[optB88-vdW] Ti₂Sn [I4/mmm]: density of states within about 0.2 eV of the Fermi level = 1.095 states/eV per atom, mean Fermi velocity = 1.862 10⁵ m/s
[r2SCAN meta-GGA] W₅Ru₃ [P-4m2] (remark: doubtful): density of states within about 0.2 eV of the Fermi level = 0.858 states/eV per atom
[DFT (PBEsol)] VPd₂Au [P4/mmm], +0.75% uniaxial strain along [100]: density of states within about 0.2 eV of the Fermi level = 0.849 states/eV per atom, mean Fermi velocity = 4.223 10⁵ m/s, energy relative to the unstrained cell = 0.659 meV/atom, uniaxial stress, positive in tension = 1.791 GPa
[HSE06 hybrid DFT] Sr₂CaAu [P4mm]: density of states within about 0.2 eV of the Fermi level = 0.795 states/eV per atom
[r2SCAN meta-GGA] β-molybdenum monoboride, +3.6% biaxial strain in the (100) plane, other dimensions held: density of states within about 0.2 eV of the Fermi level = 0.471 states/eV per atom, mean Fermi velocity = 5.712 10⁵ m/s, energy relative to the unstrained cell = 58.71 meV/atom, mean in-plane stress, positive in tension = 23.31 GPa
[HSE06 hybrid DFT] LaGa₆Zn [P4/mmm]: density of states within about 0.2 eV of the Fermi level = 0.274 states/eV per atom
[HSE06 hybrid DFT] WNi₆Sn [P4/mmm]: density of states within about 0.2 eV of the Fermi level = 0.550 states/eV per atom, shear modulus (Hill average) = 50.75 GPa, Young's modulus (Hill average) = 140.8 GPa, elastic constant C11 = 296.4 GPa, elastic constant C12 = 170.8 GPa, elastic constant C13 = 167.1 GPa
[DFT (PBEsol)] La₃Zn₂Ga [P4/mmm], -0.75% biaxial strain in the (100) plane: density of states within about 0.2 eV of the Fermi level = 1.036 states/eV per atom, energy relative to the unstrained cell = 0.467 meV/atom, mean in-plane stress, positive in tension = -0.444 GPa
[OFR2] TaRh₂In [Fm-3m]: density of states within about 0.2 eV of the Fermi level = 1.046 states/eV per atom, mean Fermi velocity = 2.401 10⁵ m/s
[HISS+SOC] LaAu₂Zn₂ [I4/mmm]: density of states within about 0.2 eV of the Fermi level = 0.465 states/eV per atom
[DFT (PBEsol)] Ca4SnP [P4/mmm]: density of states within about 0.2 eV of the Fermi level = 0.435 states/eV per atom, shear modulus (Hill average) = 22.40 GPa, Young's modulus (Hill average) = 56.49 GPa, elastic constant C11 = 68.41 GPa, elastic constant C12 = 32.82 GPa, elastic constant C13 = 16.84 GPa
[WC] TiTaV₂Ge₂ [P4mm]: density of states within about 0.2 eV of the Fermi level = 0.453 states/eV per atom
[r2SCAN meta-GGA] NbPt₂ [Immm], +2% uniaxial strain along [010]: density of states within about 0.2 eV of the Fermi level = 0.517 states/eV per atom, mean Fermi velocity = 6.567 10⁵ m/s, energy relative to the unstrained cell = 4.176 meV/atom, uniaxial stress, positive in tension = 4.296 GPa
[OFR2] Sc₃ZrO [Pm-3m]: density of states within about 0.2 eV of the Fermi level = 1.423 states/eV per atom
[revTPSS] rock-salt chromium monocarbide, +1.6% biaxial strain in the (110) plane, other dimensions held: density of states within about 0.2 eV of the Fermi level = 0.735 states/eV per atom, mean Fermi velocity = 2.387 10⁵ m/s, spin polarisation near the Fermi level = 65.92 %, largest spin moment on one atom = 1.923 μB
[DFT (PBEsol)] AuCu₄Sb [F-43m]: density of states within about 0.2 eV of the Fermi level = 0.232 states/eV per atom
[r2SCAN meta-GGA] TiPtAl [P6₃/mmc] (remark: doubtful: the average over energy may be far from the value at the Fermi level itself, and can even change the other way): density of states within about 0.2 eV of the Fermi level = 0.647 states/eV per atom
[DFT (PBEsol)] LaPt2Al [R-3m]: density of states within about 0.2 eV of the Fermi level = 0.499 states/eV per atom, mean Fermi velocity = 5.542 10⁵ m/s, shear modulus (Hill average) = 37.91 GPa, Young's modulus (Hill average) = 102.1 GPa, elastic constant C11 = 186.8 GPa, elastic constant C12 = 86.72 GPa
[HSE06 hybrid DFT] NbZn₂Al₃ [P4/mmm]: density of states within about 0.2 eV of the Fermi level = 0.285 states/eV per atom
[r2SCAN meta-GGA] TaPd2 [Immm], -0.75% biaxial strain in the (100) plane: density of states within about 0.2 eV of the Fermi level = 0.552 states/eV per atom, mean Fermi velocity = 5.305 10⁵ m/s, energy relative to the unstrained cell = 1.545 meV/atom, mean in-plane stress, positive in tension = -2.170 GPa
[MS-PBEl] FeHfF6 [R-3m] (remark: doubtful: the run may have ended in a false, metastable or unconverged electronic or spin state): density of states within about 0.2 eV of the Fermi level = 0.664 states/eV per atom, spin polarisation near the Fermi level = -100 %
[HSE06 hybrid DFT] ZrW2SSe5 [P3m1]: density of states within about 0.2 eV of the Fermi level = 0.195 states/eV per atom
[HSEsol] TiW [Amm2]: density of states within about 0.2 eV of the Fermi level = 0.697 states/eV per atom
[HSE06 hybrid DFT] ErMnNi4 [F-43m]: density of states within about 0.2 eV of the Fermi level = 0.346 states/eV per atom, spin polarisation near the Fermi level = -39.52 %, largest spin moment on one atom = 4.296 μB